Computed values

* transition state of the gas-phase ligand exchange Cu(dmap)2 + Al(CH3)2Cl → Cu(dmap)Cl + Al(dmap)(CH3)2, doublet path; dmap: 1-dimethylamino-2-propoxide: ωB97X-D3(BJ) Al-O distance (forming bond) 1.80 Å, Al-O Mayer bond order (forming bond) 0.70
* β-silicon nitride [P6$_{3}$/m], complex of silicon on the nitrogen site and a hafnium atom occupying a silicon lattice site, charge 0, spin 1/2, on the N site with 3 Si at a mean 1.74 Å, about C1 symmetry, nucleus: Si with 4 N at 1.71 to 1.76 Å, 3.49 Å from the atom with the most spin: r2SCAN on HSE06 geometries (remark: the isotropic part lacks core polarization) isotropic ²⁹Si hyperfine coupling a -10.7 MHz, axial ²⁹Si hyperfine coupling b (A∥ = a + 2b) -0.32 MHz
* Ru(0001), with a full layer of H in fcc hollows, C atom (in a molecule with no bond to the surface; bonded to 3 H and Si; one of 3 alike) of intact adsorbed SiMe3(NEt2), coverage 0.99 per nm²: r2SCAN ΔSCF on r2SCAN+rVV10 geometries (remark: not checked against measurements; at best metastable, as a reacted form is lower; the hole is probably overscreened in this small cell; a charge-transfer final state, so the main line may lie higher) core-level C 1s binding-energy shift (relative to C bonded to 3 H and Si in gaseous SiMe3(NEt2), after adding the adsorbate-free surface's work function) -0.12 eV, final-state (screening) part of the C 1s shift (relative to C bonded to 3 H and Si in gaseous SiMe3(NEt2), after adding the adsorbate-free surface's work function) -0.56 eV
* exchange reaction ReF$_{6}$(g) + SiCl$_{4}$(g) → ReClF$_{5}$(g) + SiCl$_{3}$F(g): ωB97M-V//ωB97X-D3(BJ) (remark: not checked against measurements; strong spin-orbit coupling is left out) activation enthalpy at 298 K (from separated reactants, doublet path) 119.4 kJ/mol
* Y adatom on free-standing graphene with a F-passivated six-atom pore (one ring missing), one F on each of the 6 rim atoms, at the site where it adsorbs: r2SCAN+rVV10 (remark: this method missed its lab check) distance from the sheet's mid-plane 2.12 Å
* the aqueous cleavage of the In-O bond of InCl2(H2O)-OIn(OH)2(H2O) (a cluster model of In2O3) by H3PO4, 3 further explicit waters, etchant at 1 mol/L, a path on which the metal first binds the new group: ωB97M-V/SMD//B3LYP-D4 (remark: this method missed its lab check; the metal has fewer neighbors than in many solids, so may react far more easily than its film; the metal may hold too few waters; ωB97M-V's barriers on metals are below measured ones; forms with a further bridge, which can be much lower, were left out) Gibbs energy barrier at 25 °C (largest rise from the reactants or any minimum reached first) 36.1 kJ/mol, log10 of the Eyring rate per bond in s⁻¹ (25 °C, 1 mol/L of etchant) 6.5
* the reaction HfNBr3* + H* → HfNBr2* + HBr* on Hf/N-terminated HfN(100): optB88-vdW//rev-vdW-DF2 (remark: the same calculation in rev-vdW-DF2 missed its lab check; freeing the products takes more than this barrier; a much lower path may exist; the path's real top is probably higher; only an estimate, as no saddle converged; a reactant or product has no intact minimum) activation barrier from the separately adsorbed reactants 2.86 eV
* scission of the Sn-O bond of Sn(OH)$_{3}$-OGa(OH)$_{2}$(H$_{2}$O) by HCl in aqueous medium, with Sn(OH)$_{3}$-OGa(OH)$_{2}$(H$_{2}$O) a cluster model of an oxide of In, Ga, Zn or Sn such as IGZO or ITO, pathway with the new ligand coordinating to the metal first, 3 additional explicit waters, preformed etchant complex at 1 mol/L: ωB97M-V/C-PCM//B3LYP-D4 (remark: this method missed its lab check; includes the metal's uptake of water; the metal may hold too few waters; forms with a further bridge, which can be much lower, were left out) Gibbs energy of the first transition state relative to the separated reactants (Sn-Cl forms, 25 °C) -71.2 kJ/mol, Gibbs energy of the intermediate relative to the separated reactants (with the bond whole and a new group other than water on the metal, 25 °C) -134.3 kJ/mol, Gibbs energy of the second transition state relative to the separated reactants (Sn-O breaks, 25 °C) -79.5 kJ/mol, Gibbs energy of the product complex relative to the separated reactants (25 °C) -110.1 kJ/mol
* amorphous In-Ga-Zn oxide (In:Ga:Zn = 1:3:2), Ga atom (bonded to 4 O; 3.12 Å from the defect) at an O vacancy holding two H (charge +2; as one H on metal and a hydroxyl; the missing O was bonded to 1 Ga and 3 Zn; nearest metals Zn at 1.8 Å, Zn at 1.9 Å, Ga at 2.2 Å, Zn at 2.9 Å and Ga at 3.3 Å): r2SCAN (remark: such values missed their lab check; a learned potential made the glass) quadrupole coupling C_Q of ⁷¹Ga 11.2 MHz, field-gradient asymmetry η 0.30
* bare Pt(111), Si atom (in C3H9Si; bonded to 3 C, and to Pt of the surface) of the adsorbed product of the step SiHMe3 → SiMe3* + H*, coverage 0.94 per nm²: RPBE ΔSCF on r2SCAN+rVV10 geometries (remark: its lab check passed, but had no case like this; the program warned about the relaxation's electronic state; the product may have lower forms) core-level Si 2p3/2 binding energy (from the Fermi level, calibrated to one measured line) 99.06 eV
* bare Ta(110), O atom (bonded to H and C, and to 2 Ta of the surface) of intact adsorbed iPrOH, coverage 0.81 per nm²: r2SCAN ΔSCF on r2SCAN+rVV10 geometries (remark: at best metastable, as a reacted form is lower) core-level O 1s binding energy (from the Fermi level, calibrated to one measured line) 533.65 eV
* amorphous form of Ga$_{2}$O$_{3}$, O atom (bonded to 2 Ga; to 3 Ga without the defect; 1.60 Å from the defect) at interstitial H (charge -1; as a hydroxyl; nearest metals Ga at 2.4 Å, Ga at 2.4 Å, Ga at 2.5 Å, Ga at 3.0 Å and Ga at 3.2 Å): r2SCAN (remark: not checked against measurements; a learned potential made the glass; metals trap two of the electrons; without the cell's charged background, about 0.2 eV higher per unit of positive charge; with the core hole its sign may differ) initial-state O 1s binding-energy shift (relative to its element's mean in the defect-free film) -0.57 eV, initial-state O 1s binding-energy shift (relative to the same atom without the defect) -0.75 eV
* alpha-quartz SiO2 [P3221], C on O's site next to interstitial Li, net spin 1 μB at charge 0 and 0 μB at charge -1: DD-r2SCAN transition level above valence band (0/-1) 6.21 eV, transition level below conduction band (0/-1) 4.37 eV
* the gas-phase dissociative ionization e⁻ + CoCp(chd) → CoCp + chd⁺ + 2 e⁻, chd: 1,3-cyclohexadiene: ωB97M-V//ωB97X-D3(BJ) (remark: not checked against measurements) thermochemical threshold energy at 0 K 10.13 eV
* gas-phase dissociation MgCp(vinyl) → Mg(vinyl) + Cp: r2SCAN-D4//ωB97X-D3(BJ) (remark: not checked against measurements) bond dissociation energy at 0 K 3.48 eV
* Al(111) clean surface, reaction SiH2Cl* → SiH2* + Cl* (further dissociation; following SiH2Cl2 → SiH2Cl* + Cl*; the grafted Si is bonded to one Al of the surface), 1.10 nm² supercell: r2SCAN+rVV10 zero-point correction to the reaction energy -0.04 eV
* amorphous InGaZnO$_{4}$ network, reaction In-O + HCl → In-Cl + H-O of one molecule with one In-O bond, one reaction site selected for a low transition state, bond length 2.12 Å, 6 O on the attacked In, 1 Zn and 2 In on the leaving O, angles to that bond at O of 116° and 138°: PBE0-D3(BJ) on r2SCAN+rVV10 geometries (remark: a learned potential made the glass; the molecule falls apart with no barrier) calculated gap of the cell at Γ (in the product) 3.37 eV
* equilibrium between [Sc(SO$_{4}$)(H$_{2}$O)$_{5}$]⁺ + H$_{2}$O and [Sc(SO$_{4}$)(OH)(H$_{2}$O)$_{5}$] + H⁺ in water, ligand, in any protonation state: sulfate: PBE0-D3(BJ)/SMD//B3LYP-D4 with 12 explicit outer waters (remark: the same calculation in ωB97M-V/SMD missed its lab check; the method's mean absolute error on like measurements is 2.2 log units) pKa at 25 °C 7.0
* otherwise clean GaAs(001) with the α variant of the centred 4×4 reconstruction, reaction H2(g) + CH3* → H* + CH4(g) (exchange with a surface group; the molecule's H atom bonds to the surface group's C atom, and the rest of the molecule stays on the surface) at a surface Ga atom, adjacent As capped with H, central dimer of the block, 1.28 nm² supercell: HSE06-D3(BJ)//r2SCAN+rVV10 (remark: not checked against measurements) activation barrier (from the adsorbed state) 1.73 eV, transition-state energy (relative to the separated reactants) 1.65 eV, reverse barrier (from the adsorbed products) 1.22 eV, overall barrier (largest rise from any state to a later one, desorption included) 1.73 eV
* gaseous V(OMe)3, name: trimethoxovanadium: CCSD(T)//ωB97X-D3(BJ) (remark: not checked against measurements) adiabatic electron affinity 0.65 eV, anion vertical detachment energy 1.60 eV
* bilayer of a-HfO$_{2}$ on top of a-SiO$_{2}$, Si atom (bonded to 4 O at 1.60 to 1.64 Å; 7.4 Å from the defect's centre; 1.5 Å into the amorphous SiO2 from the other interface) at interstitial H (charge +1; 5.7 Å into the amorphous SiO2 from the interface) in a stack: HSE06 ΔSCF (remark: atoms' shifts narrowly missed their lab check; one small model of the interface; the frozen core made Si's shifts 12% too large in test molecules) core-level Si 2p binding-energy shift (relative to the same atom without the defect) 0.27 eV
* a-HfO$_{2}$, initially bare, after adding HCl at 0.8 nm⁻², recoil ejection of Cl from the surface, outermost Cl atom with 1 Cl-Hf bond to the surface, 6.135 eV recoil along the outward surface normal, 1.19 nm² cell, 0 K, single trajectory: r2SCAN molecular dynamics (remark: a learned potential made the glass) magnetic moment within the Cl's atomic spheres (at 10.3 fs) 0.00 μB, magnetic moment within the Cl's atomic spheres (at 19.3 fs) 0.00 μB, magnetic moment within the Cl's atomic spheres (at 29.8 fs) 0.00 μB, magnetic moment within the Cl's atomic spheres (at 41.8 fs) 0.00 μB, magnetic moment within the Cl's atomic spheres (at 55.3 fs) 0.00 μB, magnetic moment within the Cl's atomic spheres (at 70.3 fs) 0.00 μB
* wurtzite Al$_{0.75}$Sc$_{0.25}$N co-doped with Si on 2.08% of cation sites and C on 2.08% of anion sites, zero stress, single Al$_{35}$Sc$_{12}$SiCN$_{47}$ SQS, homogeneous polarization switching via the nonpolar h-BN-like phase: r2SCAN (remark: not checked against measurements) switching barrier 140.8 meV per formula unit, energy of the reversed state relative to the start, with the dopants left in place 19.3 meV per formula unit, spontaneous polarization (half the charge switched along c) 118.0 μC/cm²
* single Sn atom adsorbed on Cu(100): PBEsol (remark: the same calculation in r2SCAN+rVV10 missed its lab check on metal adatoms) adsorption energy from the free atom (negative if bound) -4.125 eV